* Cd₃TeSSe (space group Cm, No. 8): SCAN (remark: doubtful: it includes the strain energy of another functional's geometry) formation energy -0.63 eV/atom